Calculated properties

When rhombohedral Y2Al3In3N8 (yttrium aluminum indium nitride) [R-3m] is calculated with PET-OMAD-S+D3(BJ) (machine-learned potential), the Hill-averaged shear modulus GH is 108.6 GPa, the Hill Young's modulus EH is 275.5 GPa, the elastic stiffness c11 is 344.8 GPa, the elastic stiffness c12 is 151.9 GPa, the elastic stiffness c13 is 98.08 GPa and the elastic stiffness c33 is 401.4 GPa.

When tetragonal ScInN2 (scandium indium nitride) [P4/mmm] is calculated with PET-MAD-S 1.6 (machine-learned potential), the Hill-averaged shear modulus GH is 125.2 GPa, the Hill Young's modulus EH is 309.4 GPa, the elastic stiffness c11 is 391.2 GPa, the elastic stiffness c12 is 75.31 GPa, the elastic stiffness c13 is 125.0 GPa and the elastic stiffness c33 is 323.1 GPa.

We ran DFT-PBEsol on tetragonal SrCaF4 (strontium calcium fluoride) [P4/mmm] and found that its Hill-averaged shear modulus GH is 36.77 GPa, its Hill Young's modulus EH is 95.46 GPa, its elastic stiffness c11 is 125.8 GPa, its elastic stiffness c12 is 61.22 GPa, its elastic stiffness c13 is 47.26 GPa and its elastic stiffness c33 is 147.1 GPa.

When tetragonal Ti6NbMoCo16 intermetallic [I-42m] is calculated with SevenNet-l3i5 (machine-learned potential), the Hill-averaged shear modulus GH is 68.69 GPa, the Hill Young's modulus EH is 184.6 GPa, the largest normal-mode wavenumber at the simulation cell's Brillouin-zone center is 350.5 1/cm and the mixing energy relative to Ti3NbCo8 and Ti3MoCo8 in the P-4m2 structure is 2.439 meV atom⁻¹.

When cubic AlIn3N4 (aluminum indium nitride) [P-43m] is calculated with optB88-vdW, the Hill-averaged shear modulus GH is 58.66 GPa, the Hill Young's modulus EH is 153.1 GPa, the mixing energy relative to AlN and InN in the F-43m structure is 43.42 meV atom⁻¹, the Poisson's ratio from the Hill-averaged bulk and shear moduli is 0.304, the Vickers hardness HV from an empirical formula is 8.858 GPa and the vL (polycrystal) is 5.893 km/s.

We ran DFT-PBE on tetragonal tungsten(VI) oxide [P4/nmm] and found that its Hill-averaged shear modulus GH is 86.82 GPa, its Hill Young's modulus EH is 216.0 GPa, its elastic stiffness c11 is 326.2 GPa, its elastic stiffness c12 is 180.8 GPa, its elastic stiffness c13 is 78.13 GPa and its elastic stiffness c44 is 54.64 GPa.

When trigonal AgCuCl2 (silver copper chloride) [P3m1] is calculated with SevenNet-0 (machine-learned potential), the Hill-averaged shear modulus GH is 7.02 GPa, the Hill Young's modulus EH is 19.97 GPa, the elastic stiffness c11 is 47.60 GPa, the elastic stiffness c12 is 34.23 GPa, the elastic stiffness c13 is 39.38 GPa and the elastic stiffness c33 is 76.87 GPa.

We ran MACE-MPA-0 (machine-learned potential) on rhombohedral TaNb2N3 (tantalum niobium nitride) [R32] and found that its Hill-averaged shear modulus GH is 175.6 GPa, its Hill Young's modulus EH is 460.4 GPa and its mixing energy relative to TaN and NbN in the P-6m2 structure is 2.989 meV atom⁻¹.

We ran SevenNet-l3i5 (machine-learned potential) on SrHfNi2Bi2 [R3m] and found that its Hill-averaged shear modulus GH is 19.80 GPa, its Hill Young's modulus EH is 51.09 GPa, its elastic stiffness c11 is 98.77 GPa, its elastic stiffness c12 is 45.93 GPa, its elastic stiffness c13 is 36.07 GPa and its elastic stiffness c33 is 30.50 GPa.

We ran PET-OMat-S (machine-learned potential) on orthorhombic Ti3MoN2 (titanium molybdenum nitride) [Imm2] and found that its Hill-averaged shear modulus GH is 76.66 GPa, its Hill Young's modulus EH is 201.2 GPa, its Poisson's ratio from the Hill-averaged bulk and shear moduli is 0.312, its vL (polycrystal) is 6.889 km/s, its polycrystalline transverse sound velocity is 3.598 km/s and its Debye temperature from elastic constants is 516.3 K.

We ran MACE-MPA-0 (machine-learned potential) on monoclinic Ni5Cu intermetallic [Cm] and found that its Hill-averaged shear modulus GH is 76.94 GPa, its Hill Young's modulus EH is 202.1 GPa, its largest normal-mode wavenumber at the simulation cell's Brillouin-zone center is 276.6 1/cm, its Poisson's ratio from the Hill-averaged bulk and shear moduli is 0.313, its vL (polycrystal) is 5.626 km/s and its polycrystalline transverse sound velocity is 2.934 km/s.

We ran PET-OMat-S (machine-learned potential) on monoclinic PdIrGe (palladium iridium germanide) [Pm] and found that its Hill-averaged shear modulus GH is 42.73 GPa, its Hill Young's modulus EH is 118.8 GPa, its largest normal-mode wavenumber at the simulation cell's Brillouin-zone center is 267.2 1/cm, its Poisson's ratio from the Hill-averaged bulk and shear moduli is 0.390, its vL (polycrystal) is 4.216 km/s and its polycrystalline transverse sound velocity is 1.790 km/s.

When tetragonal Zr2OsCu intermetallic [P4/mmm] is calculated with MACE-MPA-0 (machine-learned potential), the Hill-averaged shear modulus GH is 52.42 GPa, the Hill Young's modulus EH is 141.3 GPa, the elastic stiffness c11 is 222.7 GPa, the elastic stiffness c12 is 120.8 GPa, the elastic stiffness c13 is 125.6 GPa and the elastic stiffness c33 is 206.8 GPa.

We ran PET-OMat-S (machine-learned potential) on monoclinic HfTiV2Si8 (hafnium titanium vanadium silicide) [Cm] and found that its Hill-averaged shear modulus GH is 85.94 GPa, its Hill Young's modulus EH is 214.5 GPa, its largest normal-mode wavenumber at the simulation cell's Brillouin-zone center is 447.6 1/cm and its mixing energy relative to TiVSi4 and HfVSi4 in the Amm2 structure is 10.81 meV atom⁻¹.

When orthorhombic MgAg2GeTe4 [Ama2] is calculated with PET-MAD-S 1.6+D3(BJ) (machine-learned potential), the Hill-averaged shear modulus GH is 12.03 GPa, the Hill Young's modulus EH is 33.07 GPa and the largest normal-mode wavenumber at the simulation cell's Brillouin-zone center is 274.9 1/cm.

When orthorhombic TaWMoP3 (tantalum tungsten molybdenum phosphide) [Amm2] is calculated with PET-OMat-S (machine-learned potential), the Hill-averaged shear modulus GH is 129.5 GPa and the Hill Young's modulus EH is 321.9 GPa.

When orthorhombic NbTaV4Ti2Si8 [Amm2] is calculated with PET-MAD-S 1.6 (machine-learned potential) (remark: doubtful: it relaxed to a cell whose proportions differ from the given one's by over 8%), the Hill-averaged shear modulus GH is 81.06 GPa, the Hill Young's modulus EH is 207.5 GPa, the largest normal-mode wavenumber at the simulation cell's Brillouin-zone center is 441.8 1/cm, the Poisson's ratio from the Hill-averaged bulk and shear moduli is 0.280, the vL (polycrystal) is 6.714 km/s and the polycrystalline transverse sound velocity is 3.711 km/s.

When rhombohedral Rb2SBr3I3 [R3m] is calculated with PET-MAD-S 1.6 (machine-learned potential), the Hill-averaged shear modulus GH is 7.14 GPa, the Hill Young's modulus EH is 17.97 GPa, the elastic stiffness c11 is 22.92 GPa, the elastic stiffness c12 is 7.31 GPa, the elastic stiffness c13 is 6.61 GPa and the elastic stiffness c33 is 24.53 GPa.

We ran PET-OMAD-S (machine-learned potential) on orthorhombic WRuO4 (tungsten ruthenium oxide) [Cmmm] and found that its Hill-averaged shear modulus GH is 75.71 GPa and its Hill Young's modulus EH is 207.2 GPa.

When FePd [R-3m] is calculated with SevenNet-l3i5 (machine-learned potential), the Hill-averaged shear modulus GH is 37.00 GPa, the Hill Young's modulus EH is 104.1 GPa, the elastic stiffness c11 is 276.7 GPa, the elastic stiffness c12 is 172.1 GPa, the elastic stiffness c13 is 154.2 GPa and the elastic stiffness c33 is 198.1 GPa.

We ran PET-OMat-S (machine-learned potential) on TiCo7Al6 [P4/mmm] and found that its Hill-averaged shear modulus GH is 85.64 GPa, its Hill Young's modulus EH is 220.5 GPa, its elastic stiffness c11 is 233.2 GPa, its elastic stiffness c12 is 137.7 GPa, its elastic stiffness c13 is 141.9 GPa and its elastic stiffness c33 is 245.8 GPa.

When Ga6P3SbAs2 [C2] is calculated with DFT-r2SCAN, the Hill-averaged shear modulus GH is 49.35 GPa, the Hill Young's modulus EH is 121.5 GPa, the largest normal-mode wavenumber at the simulation cell's Brillouin-zone center is 353.6 1/cm, the mixing energy relative to Ga2PSb and Ga2PAs in the P-4m2 structure is 4.936 meV atom⁻¹, the Poisson's ratio from the Hill-averaged bulk and shear moduli is 0.231 and the Vickers hardness HV from an empirical formula is 7.452 GPa.

When cubic Ga4As3P [P-43m] is calculated with GFN1-xTB (tight binding), the Hill-averaged shear modulus GH is 29.40 GPa, the Hill Young's modulus EH is 75.93 GPa, the largest normal-mode wavenumber at the simulation cell's Brillouin-zone center is 289.3 1/cm, the mixing energy relative to GaAs and GaP in the F-43m structure is -14.63 meV atom⁻¹, the Poisson's ratio from the Hill-averaged bulk and shear moduli is 0.291 and the Vickers hardness HV from an empirical formula is 4.439 GPa.

When Ca4Hf3SnO12 [P-1] is calculated with SevenNet-l3i5+D3(BJ) (machine-learned potential), the Hill-averaged shear modulus GH is 87.95 GPa, the Hill Young's modulus EH is 223.1 GPa, the largest normal-mode wavenumber at the simulation cell's Brillouin-zone center is 773.7 1/cm, the mixing energy relative to CaSnO3 and CaHfO3 in the Pnma structure is -4.232 meV atom⁻¹, the Poisson's ratio from the Hill-averaged bulk and shear moduli is 0.268 and the vL (polycrystal) is 6.484 km/s.